formula & symmetry & case & functional & silver Bader net charge at a total defect charge of -1 [e] \\
\hline
C & Fd-3m & interstitial Ag & r2SCAN & 0.76 \\